Relaxed structures from a DFT study of these cases:
- Mg on Ga's site with added H near the interface of amorphous SiO2 on amorphous InGaZnO4
- Mg on Ga's site near the interface of amorphous SiO2 on amorphous InGaZnO4

They can include metastable forms and reference structures, such as a clean host or a free molecule. Learned potentials proposed many of the starting structures, and made any amorphous part.

A periodic cell (Ga19In20MgO150Si35Zn20, charge +2, net moment 1 μB), relaxed in r2SCAN:
245
Lattice="11 0 0 0 11 0 0 0 26.3236" pbc="T T T"
Si 9.352 10.099 0.09
O 7.655 9.963 0.161
O 4.728 10.265 0.188
O 6.734 1.891 0.407
O 9.775 0.554 0.529
O 1.581 7.453 0.526
Zn 8.845 2.155 0.608
O 4.662 3.747 0.6
Zn 0.474 5.778 0.569
Ga 6.313 0.149 0.728
O 2.171 2.482 0.749
O 2.059 10.382 0.829
In 5.439 5.796 0.936
O 9.567 6.008 1.008
O 10.043 9.027 1.133
O 6.652 7.49 1.18
In 8.659 7.588 1.868
Ga 0.96 8.749 1.852
Zn 3.051 3.862 1.961
In 1.912 0.992 2.204
O 9.104 3.217 2.204
O 1.118 4.728 2.189
O 6.117 10.821 2.51
Zn 4.661 9.398 2.613
O 4.348 5.409 2.7
O 2.764 8.459 2.815
Ga 10.752 3.609 2.86
O 0.027 7.497 3.073
O 6.074 2.853 3.212
O 0.769 10.25 3.17
O 3.545 10.941 3.317
O 0.529 2.037 3.394
Zn 7.917 2.456 3.468
O 3.22 2.556 3.472
Zn 3.733 7.01 3.725
O 8.22 8.563 3.667
Ga 5.594 4.519 3.8
Zn 0.882 5.925 3.842
O 7.056 5.64 3.911
Zn 7.457 10.301 3.857
In 5.065 1.221 4.005
Ga 2.307 9.814 4.124
O 5.19 8.264 4.22
O 8.609 0.832 4.282
O 10.428 4.542 4.493
In 10.7 0.598 4.676
Zn 6.89 7.43 4.822
In 10.025 8.172 4.771
O 2.47 6.162 4.947
Ga 2.603 2.22 5.18
In 8.463 4.937 5.321
O 6.225 10.929 5.295
O 1.803 0.578 5.445
O 4.833 4.604 5.483
O 7.337 3.166 5.666
O 2.724 9.028 5.704
O 8.657 6.952 5.846
O 10.589 9.837 5.781
Zn 5.089 9.359 5.923
O 4.305 1.896 5.97
O 0.263 7.021 6.117
O 10.15 1.859 6.338
O 1.907 3.569 6.291
Zn 10.914 3.663 6.287
Ga 3.198 4.972 6.272
In 7.931 1.208 6.385
Ga 1.983 7.52 6.464
Ga 5.685 3.494 6.758
O 6.247 7.957 6.866
O 9.466 4.744 7.25
In 2.109 10.49 7.252
O 3.232 6.459 7.403
Ga 10.048 6.593 7.481
O 8.176 10.482 7.549
Zn 10.054 9.81 7.633
O 4.32 10.137 7.59
Ga 4.596 0.953 7.698
O 6.195 1.838 7.693
O 6.532 4.892 7.802
O 4.02 3.951 7.921
Ga 7.545 8.766 7.897
Zn 5.307 6.604 7.965
O 1.648 8.621 8.18
O 2.849 1.257 8.347
Zn 10.435 1.672 8.311
O 9.262 8.087 8.292
O 0.384 10.989 8.42
O 8.559 2.177 8.519
Ga 2.467 3.062 8.498
Ga 8.026 4.015 8.582
O 0.437 6.083 8.718
O 0.635 3.205 8.815
In 2.273 6.974 9.391
Ga 6.943 1.41 9.503
O 4.466 7.554 9.506
O 6.916 8.99 9.635
Ga 10.807 4.642 9.685
O 5.182 0.629 9.772
Zn 4.973 4.197 9.824
In 4.843 9.547 9.788
O 8.992 4.889 9.885
Zn 0.977 9.662 9.93
O 6.703 3.216 10.009
O 3.271 3.092 10.293
O 3.32 5.652 10.617
O 2.875 10.102 10.696
O 10.338 10.4 10.677
In 3.152 1.121 10.82
O 6.093 5.755 10.758
In 8.485 9.483 10.894
O 7.814 0.735 11.059
Mg 7.999 6.045 11.062
O 1.367 8.083 11.086
O 0.556 5.03 11.325
O 9.862 2.68 11.441
Ga 4.649 6.72 11.387
Zn 2.396 4.256 11.561
O 9.083 7.507 11.633
Ga 10.515 0.97 11.658
O 1.265 1.539 11.847
In 7.843 2.909 11.808
O 4.72 8.502 12.054
In 0.113 6.95 12.33
O 5.733 2.615 12.509
O 7.415 4.872 12.544
Zn 10.879 3.858 12.74
In 2.659 8.987 12.733
O 7.508 9.445 12.773
O 3.6 1.059 12.937
O 4.392 5.76 13.126
O 9.878 0.05 13.213
Zn 7.864 0.308 13.269
Si 5.049 1.473 13.493
O 2.231 4.257 13.472
O 2.077 6.976 13.452
O 10.18 5.52 13.612
Zn 8.514 7.936 13.572
Ga 5.723 9.187 13.552
O 5.919 0.137 13.655
O 10.429 8.436 13.725
O 1.314 10.319 13.778
In 1.736 1.567 13.926
O 8.19 2.143 13.881
In 5.837 4.407 13.874
Si 2.93 5.667 13.944
Si 10.751 9.962 14.101
O 10.844 2.58 14.184
O 6.624 7.775 14.429
O 4.017 9.26 14.501
O 5.025 2.594 14.684
Si 9.389 2.544 14.932
Si 9.731 5.464 15.17
O 9.019 4.041 15.434
O 8.638 6.673 15.399
O 3.332 5.655 15.51
O 6.335 5.318 15.56
O 10.254 10.157 15.626
Si 6.991 6.755 15.661
O 2.384 1.914 15.778
O 0.006 5.629 16.126
Si 3.995 9.661 16.104
O 9.503 1.587 16.214
O 5.291 10.606 16.285
O 2.673 10.447 16.584
O 7.803 10.692 16.585
Si 9.38 0.037 16.663
O 4.37 3.713 16.999
Si 3.538 5.091 17.024
Si 2.474 0.997 17.093
O 6.636 7.386 17.093
O 4.199 8.39 17.054
Si 6.418 0.168 17.29
O 6.242 1.779 17.369
O 2.05 4.878 17.641
Si 0.537 5.459 17.641
Si 4.916 2.533 17.95
Si 5.221 7.465 17.901
O 1.151 1.126 18
O 3.732 1.425 18.032
O 4.422 6.066 17.977
O 9.928 10.771 18.146
O 0.536 6.948 18.277
O 10.546 4.495 18.486
O 6.303 10.564 18.783
Si 10.931 0.741 18.976
O 10.034 2.038 19.337
O 5.657 8.074 19.341
O 5.31 3.131 19.399
O 2.549 8.032 19.647
Si 1.076 7.354 19.735
Si 10.324 3.554 19.787
Si 5.758 9.594 19.949
O 0.48 0.019 20.299
O 3.117 4.12 20.426
O 0.081 8.413 20.445
O 4.232 9.924 20.39
O 1.203 6.02 20.632
O 0.664 3.484 20.679
Si 4.689 3.89 20.671
O 9.11 4.116 20.724
O 5.32 5.369 20.892
Si 3.258 8.753 20.924
Si 1.742 4.582 21.112
Si 0.571 9.733 21.264
O 6.631 9.749 21.292
O 4.024 7.611 21.793
O 2.087 9.464 21.781
O 4.927 3.021 22.012
Si 5.028 6.387 22.115
Si 8.809 3.956 22.304
O 6.474 6.976 22.498
O 7.511 3.037 22.551
O 10.684 9.974 22.568
O 1.923 4.676 22.71
Si 6.645 10.362 22.812
O 5.991 0.84 22.864
O 8.906 8.058 22.876
Si 6.067 2.436 22.992
O 10.147 3.396 23.021
O 8.544 5.404 23.064
O 8.214 10.599 23.166
Si 7.873 6.888 23.256
O 4.391 5.514 23.355
Si 9.393 9.533 23.388
Si 2.935 5.015 23.907
O 5.951 9.398 23.892
O 5.748 2.883 24.525
Si 10.578 3.404 24.585
O 2.378 6.303 24.74
O 0.742 2.312 24.842
O 2.978 3.655 24.81
O 7.619 6.943 24.873
O 9.77 9.526 24.957
O 2.858 9.052 25.099
O 3 0.88 25.175
O 10.918 4.896 25.182
O 9.142 3.146 25.341
Si 2.252 2.333 25.447
In 8.728 5.25 25.632
In 6.191 8.434 25.643
Si 2.778 7.534 25.711
Si 3.149 10.431 25.934
Si 5.952 3.206 26.091
O 4.332 7.249 26.195
O 6.892 4.542 26.314

A periodic cell (Ga19In20MgO150Si35Zn20, charge +3), relaxed in r2SCAN:
245
Lattice="11 0 0 0 11 0 0 0 26.3236" pbc="T T T"
Si 9.3 10.097 0.104
O 7.612 9.966 0.172
O 4.711 10.27 0.167
O 6.716 1.894 0.424
O 9.723 0.559 0.538
Zn 0.457 5.793 0.545
O 1.553 7.474 0.528
Zn 8.818 2.171 0.633
O 4.647 3.756 0.591
Ga 6.276 0.157 0.735
O 2.175 2.496 0.748
In 5.402 5.799 0.904
O 2.046 10.39 0.85
O 9.543 6.023 0.984
O 6.592 7.505 1.178
O 9.996 9.047 1.166
In 8.596 7.578 1.851
Ga 0.94 8.767 1.851
Zn 3.04 3.87 1.966
In 1.938 1.014 2.216
O 9.064 3.268 2.198
O 1.1 4.748 2.161
O 6.099 10.799 2.519
Zn 4.676 9.376 2.647
O 4.336 5.419 2.693
Ga 10.733 3.639 2.841
O 2.805 8.461 2.817
O 0.031 7.529 3.083
O 6.019 2.861 3.185
O 0.761 10.227 3.209
O 0.461 2.026 3.301
O 3.557 10.939 3.345
O 3.161 2.542 3.469
Zn 7.88 2.557 3.504
O 8.171 8.547 3.645
Zn 3.727 6.997 3.739
Ga 5.589 4.537 3.789
Zn 0.879 5.945 3.805
Zn 7.5 10.318 3.823
O 7.048 5.66 3.941
In 5.088 1.204 4.031
Ga 2.322 9.806 4.124
O 8.586 0.895 4.214
O 5.191 8.236 4.306
O 10.43 4.582 4.469
In 10.686 0.628 4.637
In 9.988 8.24 4.743
O 2.445 6.168 4.944
Zn 6.888 7.432 4.895
Ga 2.611 2.2 5.202
O 6.301 10.886 5.305
In 8.465 4.966 5.375
O 1.743 0.575 5.455
O 4.821 4.575 5.466
O 7.382 3.166 5.551
O 2.66 9.037 5.722
O 8.624 6.995 5.847
O 10.082 9.991 5.773
O 4.29 1.825 5.949
Zn 5.119 9.33 5.984
O 0.193 7.169 6.125
Zn 10.965 3.741 6.249
In 7.983 1.209 6.328
O 10.184 1.927 6.283
O 1.948 3.566 6.311
Ga 3.22 4.994 6.293
Ga 1.946 7.508 6.44
Ga 5.734 3.53 6.743
O 6.283 7.943 7.002
O 9.56 4.816 7.243
In 2.161 10.532 7.28
O 3.002 6.398 7.448
Ga 10.012 6.697 7.501
O 6.251 1.87 7.572
O 4.333 10.15 7.56
Ga 4.657 0.964 7.727
O 6.713 4.905 7.661
Zn 10.011 9.935 7.692
O 4.127 3.957 7.928
O 7.984 10.704 7.899
Ga 7.504 8.879 8.016
O 1.61 8.714 8.217
Zn 10.552 1.77 8.253
O 9.239 8.228 8.281
O 0.395 0.056 8.408
O 2.896 1.292 8.365
O 8.683 2.215 8.413
Zn 5.693 6.533 8.409
Ga 2.544 3.104 8.491
Ga 8.07 3.989 8.595
O 0.713 3.301 8.817
O 0.34 6.246 8.791
Ga 7.141 1.208 9.284
In 2.243 7.044 9.372
O 4.379 7.587 9.461
Ga 10.796 4.722 9.629
O 5.272 0.605 9.656
O 6.893 8.874 9.763
In 4.841 9.547 9.839
O 6.818 3.078 9.868
Zn 5.095 3.999 9.888
O 8.992 4.895 9.889
Zn 0.986 9.692 9.924
O 3.333 3.134 10.308
O 6.009 5.754 10.394
O 3.137 5.765 10.713
O 2.903 10.143 10.709
O 10.387 10.367 10.742
O 7.865 0.593 10.934
In 3.217 1.154 10.879
In 8.521 9.421 10.964
O 1.337 8.129 11.109
Mg 7.871 5.865 11.159
O 0.468 4.968 11.348
Ga 4.653 6.645 11.331
O 9.789 2.534 11.424
Zn 2.3 4.25 11.514
O 9.004 7.399 11.675
Ga 10.611 0.91 11.757
In 7.737 2.678 11.769
O 1.308 1.642 11.859
O 4.745 8.451 12.026
O 5.698 2.437 12.286
In 0.13 6.934 12.342
Zn 10.503 3.875 12.625
O 7.562 4.595 12.611
In 2.671 8.966 12.732
O 7.582 9.43 12.888
O 3.596 1.04 12.999
O 4.507 5.669 13.07
O 9.883 0.015 13.283
O 2.147 6.883 13.39
Si 5.09 1.477 13.472
O 2.371 4.159 13.451
Ga 5.718 9.131 13.536
O 5.934 0.085 13.616
Zn 7.903 0.196 13.566
O 10.21 5.512 13.643
Zn 8.524 7.84 13.605
O 10.421 8.393 13.735
O 1.326 10.257 13.717
In 1.88 1.999 13.911
In 5.953 4.24 13.882
Si 3.048 5.609 13.894
O 8.173 2.037 13.984
O 10.796 2.646 14.088
Si 10.805 9.911 14.13
O 6.602 7.669 14.349
O 4.046 9.215 14.494
O 5.077 2.522 14.687
Si 9.41 2.523 14.958
Si 9.725 5.437 15.192
O 8.612 6.638 15.39
O 9.018 4.011 15.465
O 3.373 5.637 15.473
O 6.316 5.266 15.566
Si 6.955 6.704 15.633
O 10.309 10.092 15.663
O 2.139 2.032 15.887
O 10.985 5.642 16.148
Si 4.011 9.695 16.077
O 9.668 1.565 16.216
O 5.339 10.596 16.249
O 2.692 10.53 16.466
O 7.849 10.761 16.491
Si 9.444 0.021 16.664
O 4.384 3.738 17.023
Si 3.548 5.105 17.005
O 6.587 7.422 17.018
Si 2.431 1.019 17.097
O 4.161 8.461 17.088
Si 6.458 0.182 17.248
O 6.261 1.785 17.368
O 2.055 4.904 17.615
Si 0.543 5.481 17.653
Si 4.928 2.537 17.937
Si 5.201 7.503 17.877
O 3.734 1.437 17.974
O 4.407 6.106 17.951
O 1.182 1.016 18.11
O 9.901 10.759 18.176
O 0.545 6.971 18.285
O 10.553 4.519 18.502
O 6.379 10.543 18.73
Si 10.893 0.726 19.028
O 10.022 2.058 19.315
O 5.688 8.076 19.315
O 5.308 3.097 19.408
O 2.567 8.061 19.633
Si 1.103 7.366 19.738
Si 10.309 3.567 19.789
Si 5.803 9.601 19.907
O 4.277 9.947 20.34
O 0.36 0.038 20.397
O 3.095 4.059 20.42
O 0.115 8.41 20.478
O 1.25 6.019 20.611
O 0.636 3.489 20.698
Si 4.671 3.867 20.666
O 9.094 4.127 20.729
O 5.267 5.364 20.875
Si 3.289 8.795 20.893
Si 1.739 4.57 21.106
Si 0.584 9.73 21.307
O 6.667 9.758 21.258
O 2.132 9.532 21.748
O 4.04 7.648 21.775
O 4.917 3.022 22.023
Si 5.009 6.396 22.091
Si 8.796 3.959 22.308
O 6.472 6.954 22.462
O 7.5 3.043 22.559
O 1.911 4.678 22.706
O 10.751 9.896 22.659
Si 6.678 10.364 22.779
O 6.011 0.835 22.85
O 8.896 8.043 22.887
Si 6.061 2.43 22.991
O 10.127 3.386 23.028
O 8.534 5.398 23.099
O 8.251 10.598 23.131
Si 7.848 6.886 23.256
O 4.368 5.548 23.351
Si 9.4 9.508 23.403
Si 2.919 5.029 23.9
O 5.99 9.389 23.855
O 5.738 2.864 24.53
Si 10.569 3.397 24.584
O 2.339 6.305 24.744
O 0.737 2.319 24.85
O 2.97 3.67 24.807
O 7.571 6.946 24.871
O 9.721 9.506 24.987
O 2.821 9.067 25.099
O 2.982 0.887 25.18
O 10.89 4.901 25.172
Si 2.25 2.347 25.448
O 9.144 3.14 25.366
In 8.701 5.255 25.601
In 6.149 8.449 25.626
Si 2.745 7.546 25.702
Si 3.124 10.44 25.936
Si 5.939 3.205 26.09
O 4.3 7.259 26.173
O 6.881 4.54 26.313

A periodic cell (Ga19In20MgO150Si35Zn20, net moment 1 μB), relaxed in r2SCAN:
245
Lattice="11 0 0 0 11 0 0 0 26.3236" pbc="T T T"
Si 9.323 10.093 0.101
O 4.752 10.31 0.076
O 7.63 9.982 0.17
O 9.765 0.569 0.421
O 6.724 1.907 0.398
O 1.559 7.496 0.517
Zn 8.845 2.164 0.619
O 4.644 3.773 0.563
Zn 0.467 5.801 0.573
Ga 6.29 0.173 0.726
O 2.173 2.523 0.724
O 2.1 10.445 0.814
In 5.419 5.813 0.933
O 9.563 6.048 0.987
O 6.657 7.485 1.163
O 10.009 9.062 1.18
In 8.652 7.584 1.913
Ga 0.939 8.75 1.898
Zn 3.019 3.899 1.975
In 1.926 1.03 2.2
O 9.058 3.267 2.177
O 1.089 4.762 2.181
O 6.087 10.799 2.49
O 4.33 5.426 2.686
Zn 4.652 9.392 2.698
Ga 10.707 3.648 2.849
O 2.741 8.479 2.823
O 10.978 7.511 3.087
O 6.018 2.871 3.151
O 0.758 10.266 3.152
O 0.463 2.046 3.301
O 3.546 10.951 3.321
O 3.161 2.551 3.432
Zn 7.885 2.542 3.494
Zn 3.69 7.015 3.746
O 8.177 8.554 3.685
Ga 5.588 4.536 3.793
Zn 7.449 10.309 3.849
O 7.046 5.659 3.931
Zn 0.835 5.942 3.887
In 5.075 1.223 4.006
Ga 2.284 9.863 4.145
O 8.589 0.855 4.21
O 5.161 8.24 4.261
O 10.385 4.581 4.474
In 10.677 0.64 4.64
In 9.983 8.213 4.796
O 2.443 6.167 4.933
Zn 6.855 7.425 4.894
Ga 2.596 2.234 5.171
O 6.215 10.899 5.277
O 1.776 0.585 5.396
In 8.427 4.974 5.409
O 7.349 3.164 5.528
O 4.8 4.606 5.458
O 2.665 9.039 5.704
O 10.456 9.911 5.783
O 4.291 1.897 5.905
O 8.624 6.996 5.893
Zn 5.066 9.327 5.962
O 0.216 7.059 6.109
O 1.913 3.592 6.248
In 7.984 1.242 6.321
O 10.166 1.915 6.277
Zn 10.934 3.711 6.268
Ga 3.186 5.011 6.29
Ga 1.924 7.557 6.515
Ga 5.694 3.543 6.731
O 6.231 7.943 6.955
O 9.535 4.791 7.267
In 2.066 10.535 7.261
O 3.02 6.408 7.453
Ga 10.016 6.673 7.505
O 4.282 10.161 7.55
Ga 4.59 0.975 7.646
O 6.201 1.869 7.553
O 6.699 4.904 7.625
O 8.112 10.581 7.606
Zn 10.033 9.91 7.683
O 4.08 3.953 7.924
Ga 7.518 8.849 7.904
O 2.85 1.301 8.246
O 1.589 8.675 8.169
Zn 10.486 1.738 8.292
O 9.235 8.183 8.314
O 0.379 0.049 8.443
O 8.585 2.197 8.414
Zn 5.656 6.598 8.386
Ga 2.513 3.072 8.528
Ga 8.049 4.014 8.595
O 0.677 3.29 8.792
O 0.347 6.226 8.797
Ga 6.969 1.427 9.295
In 2.24 7.041 9.405
O 4.325 7.652 9.48
O 5.218 0.658 9.626
Ga 10.798 4.71 9.636
O 6.873 8.973 9.644
In 4.805 9.598 9.743
O 6.74 3.212 9.904
Zn 4.992 4.142 9.867
O 8.995 4.852 9.916
Zn 0.999 9.742 9.986
O 3.292 3.089 10.311
O 6.035 5.861 10.347
O 3.228 5.688 10.66
O 2.916 10.188 10.735
O 7.791 0.615 10.818
O 10.318 10.356 10.788
In 8.526 9.307 10.874
In 3.309 1.174 11.038
O 1.356 8.103 11.128
Mg 7.847 5.814 11.169
O 0.474 4.938 11.349
Ga 4.663 6.699 11.293
O 9.673 2.421 11.435
Zn 2.312 4.253 11.541
O 9.013 7.333 11.637
Ga 10.603 0.868 11.835
O 1.296 1.617 11.926
In 7.641 2.693 11.852
O 5.642 2.133 12.141
O 4.734 8.455 12.057
In 0.12 6.902 12.338
Zn 10.465 3.826 12.584
O 7.461 4.599 12.644
In 2.682 8.93 12.746
O 7.537 9.445 12.734
O 4.512 5.701 13.086
O 3.57 1.01 13.159
O 9.921 0.006 13.386
O 2.129 6.855 13.414
Si 5.113 1.437 13.517
O 2.405 4.148 13.479
Zn 8.506 7.875 13.529
Ga 5.741 9.144 13.531
Zn 7.911 0.142 13.637
O 10.154 5.493 13.634
O 10.391 8.359 13.741
O 5.93 0.047 13.773
O 1.349 10.154 13.776
Si 3.06 5.609 13.903
In 1.859 2.025 13.975
O 8.171 2.031 13.989
In 5.936 4.316 13.993
O 10.793 2.659 14.097
Si 10.82 9.859 14.165
O 6.696 7.753 14.414
O 4.06 9.155 14.535
O 5.168 2.554 14.658
Si 9.407 2.511 14.949
Si 9.725 5.419 15.193
O 9.026 3.994 15.503
O 3.394 5.636 15.489
O 8.656 6.625 15.498
O 6.307 5.364 15.652
Si 7.015 6.769 15.689
O 10.336 10.021 15.718
O 2.094 2.024 15.952
O 0.034 5.599 16.113
Si 4.011 9.661 16.093
O 9.679 1.531 16.201
O 5.332 10.556 16.325
O 2.703 10.512 16.492
O 7.862 10.733 16.505
Si 9.463 10.995 16.661
O 4.388 3.717 17.026
Si 3.59 5.104 17.011
Si 2.438 1.002 17.12
O 6.628 7.501 17.073
O 4.144 8.434 17.127
Si 6.476 0.159 17.263
O 6.279 1.764 17.383
O 2.096 4.933 17.643
Si 0.574 5.478 17.621
Si 4.935 2.513 17.929
Si 5.223 7.507 17.893
O 3.751 1.413 18.001
O 4.468 6.086 17.968
O 1.228 0.948 18.19
O 9.897 10.758 18.191
O 0.548 6.976 18.254
O 10.587 4.526 18.491
O 6.426 10.539 18.761
Si 10.898 0.71 19.043
O 10.049 2.063 19.305
O 5.326 3.089 19.4
O 5.682 8.075 19.352
O 2.573 8.086 19.602
Si 1.119 7.372 19.7
Si 10.334 3.571 19.77
Si 5.824 9.602 19.923
O 0.286 0.032 20.448
O 3.113 4.036 20.433
O 4.297 9.96 20.354
O 0.128 8.399 20.463
O 1.291 6.025 20.568
O 0.652 3.503 20.694
Si 4.693 3.851 20.659
O 9.111 4.125 20.704
O 5.277 5.353 20.864
Si 3.298 8.802 20.87
Si 1.759 4.582 21.094
Si 0.579 9.713 21.314
O 6.688 9.763 21.273
O 4.027 7.638 21.748
O 2.14 9.54 21.721
O 4.95 3.003 22.012
Si 5.011 6.396 22.071
Si 8.814 3.962 22.286
O 6.47 6.962 22.43
O 7.53 3.024 22.529
O 1.915 4.729 22.69
O 10.788 9.823 22.696
Si 6.718 10.358 22.796
O 6.048 0.83 22.883
O 8.886 8.032 22.855
Si 6.093 2.43 22.993
O 10.15 3.416 23.012
O 8.524 5.401 23.041
O 8.298 10.595 23.121
Si 7.84 6.876 23.236
O 4.378 5.55 23.33
Si 9.413 9.472 23.416
Si 2.923 5.06 23.894
O 6.047 9.364 23.856
O 5.767 2.9 24.514
Si 10.569 3.435 24.583
O 2.372 6.348 24.728
O 0.74 2.348 24.824
O 2.97 3.695 24.78
O 7.568 6.924 24.845
O 9.704 9.423 24.997
O 2.995 0.925 25.128
O 2.842 9.091 25.08
O 10.91 4.928 25.17
O 9.137 3.171 25.338
Si 2.25 2.372 25.43
In 8.712 5.269 25.639
Si 2.762 7.58 25.711
In 6.187 8.46 25.655
Si 3.156 10.48 25.903
Si 5.947 3.225 26.088
O 4.314 7.287 26.194
O 6.884 4.558 26.318

A periodic cell (Ga19In20MgO150Si35Zn20, net moment 1 μB), relaxed in r2SCAN:
245
Lattice="11 0 0 0 11 0 0 0 26.3236" pbc="T T T"
O 6.879 4.567 0.007
Si 9.314 10.103 0.095
O 4.742 10.321 0.08
O 7.621 9.992 0.171
O 9.757 0.581 0.399
O 6.713 1.919 0.405
O 1.556 7.511 0.521
Zn 8.845 2.176 0.613
O 4.634 3.791 0.562
Zn 0.471 5.814 0.55
Ga 6.28 0.183 0.726
O 2.169 2.533 0.716
O 2.091 10.45 0.824
In 5.412 5.825 0.94
O 9.571 6.07 0.972
O 6.653 7.495 1.16
O 10.005 9.082 1.18
In 8.651 7.594 1.904
Ga 0.935 8.768 1.896
Zn 3.019 3.91 1.973
O 9.06 3.32 2.14
In 1.938 1.048 2.2
O 1.099 4.786 2.163
O 6.083 10.807 2.493
O 4.325 5.444 2.696
Zn 4.656 9.401 2.708
Ga 10.711 3.675 2.824
O 2.746 8.493 2.826
O 5.997 2.893 3.144
O 10.975 7.539 3.092
O 0.748 10.268 3.172
O 0.445 2.057 3.253
O 3.552 10.963 3.335
O 3.146 2.556 3.427
Zn 7.875 2.608 3.454
O 8.162 8.564 3.663
Ga 5.586 4.557 3.801
Zn 3.687 7.03 3.761
Zn 7.492 10.34 3.815
O 7.044 5.681 3.926
Zn 0.847 5.971 3.862
In 5.095 1.23 4.017
O 8.579 0.923 4.146
Ga 2.289 9.875 4.146
O 5.157 8.258 4.286
O 10.398 4.619 4.445
In 10.663 0.669 4.606
In 9.968 8.259 4.789
O 2.432 6.187 4.946
Zn 6.864 7.447 4.894
Ga 2.591 2.223 5.168
O 6.282 10.914 5.28
O 1.738 0.583 5.398
In 8.445 4.997 5.399
O 7.36 3.205 5.5
O 4.8 4.614 5.467
O 2.623 9.059 5.714
O 10.112 10.024 5.773
O 4.273 1.86 5.895
O 8.625 7.013 5.882
Zn 5.114 9.354 5.968
O 0.201 7.166 6.127
O 10.174 1.963 6.224
O 1.916 3.598 6.223
Zn 10.948 3.758 6.237
In 8.003 1.26 6.269
Ga 3.179 5.011 6.293
Ga 1.925 7.571 6.532
Ga 5.718 3.575 6.738
O 6.259 7.982 6.985
O 9.567 4.832 7.253
In 2.111 10.562 7.278
O 6.229 1.904 7.5
O 2.974 6.393 7.47
Ga 9.994 6.724 7.498
O 4.296 10.169 7.529
O 6.718 4.923 7.644
Ga 4.637 0.982 7.663
Zn 10.001 9.987 7.713
O 7.973 10.734 7.824
O 4.098 3.961 7.925
Ga 7.491 8.915 7.972
Zn 10.548 1.799 8.231
O 1.624 8.712 8.205
O 2.894 1.315 8.272
O 9.224 8.266 8.288
O 0.39 0.088 8.402
O 8.654 2.228 8.36
Zn 5.692 6.591 8.411
Ga 2.55 3.083 8.559
Ga 8.049 3.992 8.608
O 0.718 3.336 8.788
O 0.308 6.297 8.818
Ga 7.123 1.268 9.167
In 2.237 7.055 9.42
O 4.346 7.628 9.477
O 5.316 0.609 9.568
Ga 10.797 4.746 9.614
O 6.881 8.909 9.721
In 4.817 9.579 9.763
O 6.779 3.099 9.857
Zn 5.063 4.055 9.875
O 8.993 4.856 9.907
Zn 1.033 9.752 9.985
O 3.331 3.099 10.333
O 6.017 5.793 10.371
O 3.164 5.72 10.71
O 2.955 10.21 10.742
O 7.825 0.564 10.821
O 10.345 10.347 10.763
In 8.558 9.286 10.92
In 3.375 1.187 11.086
Mg 7.845 5.782 11.184
O 1.367 8.121 11.153
O 0.449 4.92 11.347
Ga 4.65 6.662 11.301
O 9.641 2.381 11.422
Zn 2.288 4.237 11.547
O 9.02 7.301 11.651
Ga 10.618 0.858 11.822
In 7.578 2.601 11.809
O 1.308 1.621 11.916
O 5.549 2.068 12.11
O 4.734 8.425 12.063
In 0.139 6.883 12.344
Zn 10.386 3.817 12.551
O 7.462 4.514 12.618
In 2.689 8.917 12.765
O 7.557 9.408 12.774
O 4.52 5.67 13.096
O 3.539 0.972 13.223
O 2.133 6.837 13.428
O 9.929 10.982 13.365
Si 5.09 1.4 13.532
O 2.404 4.131 13.487
Ga 5.747 9.109 13.535
O 10.135 5.479 13.629
Zn 8.519 7.833 13.553
Zn 7.914 0.109 13.661
O 10.402 8.337 13.744
O 5.924 0.015 13.757
O 1.353 10.14 13.787
Si 3.064 5.588 13.909
In 1.831 2.025 13.98
O 8.151 1.998 13.981
In 5.956 4.293 13.999
O 10.765 2.653 14.068
Si 10.822 9.842 14.16
O 6.683 7.705 14.415
O 4.064 9.129 14.545
O 5.202 2.526 14.657
Si 9.387 2.493 14.93
Si 9.719 5.395 15.19
O 9.007 3.974 15.49
O 3.397 5.624 15.495
O 8.655 6.606 15.505
O 6.317 5.327 15.668
Si 7.011 6.739 15.699
O 10.321 10.007 15.709
O 2.07 2.015 15.96
O 0.032 5.568 16.106
Si 4.009 9.652 16.097
O 9.678 1.52 16.185
O 5.325 10.56 16.319
O 2.698 10.5 16.491
O 7.853 10.73 16.496
Si 9.456 10.987 16.653
O 4.381 3.705 17.028
Si 3.587 5.095 17.016
Si 2.428 0.989 17.12
O 6.628 7.48 17.078
O 4.153 8.434 17.141
Si 6.47 0.154 17.261
O 6.274 1.758 17.394
O 2.092 4.926 17.648
Si 0.569 5.466 17.616
Si 4.926 2.502 17.934
Si 5.224 7.496 17.901
O 3.743 1.402 17.999
O 4.464 6.077 17.973
O 1.224 0.927 18.197
O 0.534 6.968 18.24
O 9.886 10.753 18.183
O 10.58 4.519 18.488
O 6.422 10.524 18.754
Si 10.886 0.701 19.04
O 10.041 2.058 19.298
O 5.309 3.079 19.407
O 5.686 8.062 19.36
O 2.558 8.078 19.59
Si 1.103 7.367 19.687
Si 10.326 3.565 19.767
Si 5.817 9.595 19.921
O 4.286 9.95 20.338
O 3.103 4.043 20.443
O 0.26 0.027 20.451
O 0.112 8.396 20.451
O 1.269 6.022 20.558
O 0.643 3.498 20.693
Si 4.682 3.848 20.664
O 9.1 4.119 20.696
O 5.275 5.347 20.865
Si 3.284 8.796 20.856
Si 1.743 4.584 21.095
Si 0.565 9.706 21.308
O 6.672 9.771 21.273
O 4.011 7.632 21.736
O 2.128 9.535 21.708
O 4.937 3.001 22.019
Si 4.999 6.396 22.065
Si 8.802 3.962 22.279
O 6.453 6.969 22.431
O 7.52 3.023 22.524
O 1.895 4.744 22.691
O 10.782 9.809 22.696
Si 6.71 10.363 22.797
O 6.04 0.834 22.897
O 8.872 8.031 22.85
Si 6.085 2.434 22.999
O 10.14 3.42 23.003
O 8.51 5.401 23.028
O 8.292 10.596 23.115
Si 7.826 6.875 23.231
O 4.363 5.554 23.326
Si 9.402 9.469 23.412
Si 2.909 5.066 23.892
O 6.04 9.367 23.856
O 5.765 2.914 24.518
Si 10.559 3.44 24.573
O 2.365 6.35 24.738
O 0.728 2.354 24.819
O 2.962 3.695 24.77
O 7.559 6.922 24.841
O 9.687 9.419 24.994
O 2.98 0.927 25.128
O 2.833 9.099 25.083
O 10.902 4.933 25.16
O 9.124 3.179 25.326
Si 2.239 2.377 25.425
In 8.705 5.273 25.641
Si 2.758 7.587 25.713
In 6.184 8.465 25.653
Si 3.146 10.486 25.907
Si 5.939 3.237 26.093
O 4.311 7.296 26.194
